[r2SCAN meta-GGA] Nb2V3Fe in R-3m: density of states N(E) averaged over approximately EF ± 0.2 eV = 0.823 states/eV per atom
[r2SCAN meta-GGA] Zr8Pt2AgAu in I4/mmm, No. 139, (100) plane strained biaxially by -0.8% (remark: without LO-TO splitting): highest optical phonon frequency at Γ = 236 cm⁻¹
[r2SCANh] Si3GeSn2 in I-4m2, No. 119, ε_biax = +3% in the (001) plane, all other strains zero: computed Eg (direct) = 0.558 eV
[MS0] ScHfZnIn in P4mm, No. 99: computed E_gap = 0.0 eV
[r2SCAN meta-GGA] Al5P2AsSb2 in R3m: density ρ = 3.510 g/cm^3, mean nearest-neighbor separation = 2.467 Å, lattice parameter a = 4.095 Å, Al-site bond length averaged over the 4 nearest neighbours = 2.514 Å
[PET-MAD-S 1.6 (machine-learned potential)] CaZnSn in F-43m, No. 216: Voigt–Reuss–Hill shear modulus = 28.27 GPa, aggregate Young's modulus Y (VRH) = 70.30 GPa, elastic tensor component C11 = 89.72 GPa, elastic tensor component C12 = 23.59 GPa, elastic tensor component C44 = 25.46 GPa, Poisson's ratio from the Hill-averaged bulk and shear moduli = 0.243
[r2SCAN meta-GGA] LuYTa2O8 in P2, No. 3: me* = 1.85 mₑ
[TM] ZrS in P4/nmm, No. 129, (110) plane strained biaxially by -1.6%: density of states N(E) averaged over approximately EF ± 0.2 eV = 0.646 states/eV per atom, strain energy Es = 9.985 meV per atom, average of the two in-plane principal stresses (tension taken as positive) = -5.895 GPa
[AM05] LaYAgZn in F-43m, No. 216: volume per atom = 24 Å³ per atom
[GGA-PBEsol] Ru3Pt2Ni in P4/mmm, +1.5% biaxial strain in the (100) plane: volume per atom = 14 Å³ per atom
[HSE06 hybrid DFT] Zn6S3Se2Te in P-4m2, No. 115: computed Eg (direct) = 2.123 eV
[r2SCAN+D3(BJ)] SnGe5P6 in Cm: density ρ = 4.114 g/cm^3, mean nearest-neighbor separation = 2.355 Å, lattice parameter a = 6.362 Å, lattice parameter b = 11.02 Å, lattice parameter c = 7.974 Å, cell angle beta (conventional cell) = 105.4 °
[PET-OMat-S (machine-learned potential)] In3Ga2AlP6 in Pmm2, No. 25: lowest zone-center optical phonon frequency (negative if imaginary) = 51.36 cm⁻¹, orientation-averaged phonon thermal conductivity at 300 K = 27.49 W m⁻¹ K⁻¹, κl,avg (300 K, no isotope scattering) = 27.83 W m⁻¹ K⁻¹
[MACE-MPA-0 (machine-learned potential)] Sc2TiN3 in Immm, No. 71: heat of formation = -1.9 eV per atom
[HISS+SOC] Zr4FeCo in I422, No. 97: volume per atom = 19 Å³ per atom
[WC] MgGa in Pm-3m, No. 221: density of states N(E) averaged over approximately EF ± 0.2 eV = 0.351 states/eV per atom, average band velocity magnitude at EF = 15.06 10⁵ m/s
[PBEsol+DMFT] gamma-MoC in P-6m2, No. 187, (10-10) plane strained biaxially by +3%: largest local d moment surviving at long times in the paramagnet = 0.000 Bohr magnetons, largest unscreened (instantaneous) d-shell local moment = 1.711 Bohr magnetons, ratio of the quasiparticle effective mass to the band mass = 1.063
[MACE-MPA-0 (machine-learned potential)] MgY2Ag in P4/mmm, No. 123: elastic tensor component C44 = 36.32 GPa, Poisson's ratio from the Hill-averaged bulk and shear moduli = 0.278, longitudinal sound velocity vl (polycrystalline) = 4.122 km s⁻¹, aggregate shear-wave velocity VS = 2.285 km s⁻¹, ΘD (elastic) = 256.4 K
[r2SCAN+rVV10] Sn2MoSiO6 in R3, No. 146: lattice parameter a = 5.004 Å, lattice parameter c = 20.29 Å, density ρ = 5.180 g/cm^3, mean nearest-neighbor separation = 1.883 Å, mean Sn–neighbor distance (3 nearest neighbors) = 2.138 Å
[HSE06 hybrid DFT] Pt2CdCu in P4mm, No. 99: density of states N(E) averaged over approximately EF ± 0.2 eV = 0.334 states/eV per atom, average band velocity magnitude at EF = 9.571 10⁵ m/s
[GGA-PBEsol] NaLiIn2Te4 in I-4: lowest zone-center optical phonon frequency (negative if imaginary) = 30.37 cm⁻¹, average high-frequency dielectric constant = 6.803, directionally averaged long-wavelength refractive index = 2.608
[r2SCAN meta-GGA] In3AlSb2As2 in R3m, No. 160, (0001) plane strained biaxially by -2.4%: density of states N(E) averaged over approximately EF ± 0.2 eV = 0.026 states/eV per atom, strain energy Es = 12.15 meV per atom, average of the two in-plane principal stresses (tension taken as positive) = -2.772 GPa
[PBEsol+DMFT] Pd5Cd in P4/mmm: largest local d moment surviving at long times in the paramagnet = 0.166 Bohr magnetons, largest unscreened (instantaneous) d-shell local moment = 0.717 Bohr magnetons, ratio of the quasiparticle effective mass to the band mass = 1.254
[GGA-PBEsol] Ti3TaMoAl in I4/mmm: volume per atom = 16 Å³ per atom